Simulation summary

1. BaTaO3 in P4/mmm: PBEsol density of states within about 0.4 eV of the Fermi energy 0.229 states/eV per atom
2. La6Sb3Se2S in C2/m: TM density of states within about 0.4 eV of the Fermi energy 0.436 states/eV per atom
3. V3Co2Ir in C2/m: r²SCAN density of states within about 0.4 eV of the Fermi energy 1.087 states/eV per atom, highest zone-center phonon frequency of the computed cell 279.7 cm⁻¹, ΔE_mix vs. P4/mmm VIr and P4/mmm VCo -6.016 meV atom⁻¹
4. Ta3PdZn2 in P4/mmm: PBEsol density of states within about 0.4 eV of the Fermi energy 0.841 states/eV per atom, highest zone-center phonon frequency of the computed cell 216.0 cm⁻¹
5. Sn7Ge3PbSi in P3m1, at 1.5 GPa: PBEsol density of states within about 0.4 eV of the Fermi energy 0.103 states/eV per atom
6. PdAu3 in Fmmm: WC density of states within about 0.4 eV of the Fermi energy 0.346 states/eV per atom
7. SrMgPtSi2 in F222: LDA density of states within about 0.4 eV of the Fermi energy 0.363 states/eV per atom
8. Ta2Ni in Fmmm: HSE06 density of states within about 0.4 eV of the Fermi energy 0.698 states/eV per atom
9. BaSr2FeO5 in Immm: r²SCAN density of states within about 0.4 eV of the Fermi energy 0.191 states/eV per atom, spin polarization near the Fermi level 88.20 %, largest atomic spin magnetic moment 3.392 Bohr magnetons
10. ZrTiNbN3 in I4mm: HSE12s density of states within about 0.4 eV of the Fermi energy 0.341 states/eV per atom
11. ZrCuAl in P-6m2: rev-vdW-DF2 density of states within about 0.4 eV of the Fermi energy 0.684 states/eV per atom
12. Pb3Hg5S6Se2 in P3m1: SG4 density of states within about 0.4 eV of the Fermi energy 0.150 states/eV per atom
13. Ti3Zn6Si2Ge in C2/m: BEEF-vdW density of states within about 0.4 eV of the Fermi energy 0.397 states/eV per atom, ΔE_mix vs. P4/mmm TiZn2Si and P4/mmm TiZn2Ge 2.535 meV atom⁻¹
14. WTa3Se4Te4 in P3m1: rVV10 density of states within about 0.4 eV of the Fermi energy 0.644 states/eV per atom, Hill-averaged shear modulus G_H 19.01 GPa, VRH Young's modulus 49.15 GPa, C11 94.75 GPa, C12 40.50 GPa, C13 13.28 GPa
15. Sn2GeSi9 in P3m1: r2SCAN+rVV10 density of states within about 0.4 eV of the Fermi energy 0.101 states/eV per atom
16. Y2SiGe in Amm2: r²SCAN density of states within about 0.4 eV of the Fermi energy 0.475 states/eV per atom, highest zone-center phonon frequency of the computed cell 297.0 cm⁻¹, ΔE_mix vs. Cmcm YSi and Cmcm YGe 7.424 meV atom⁻¹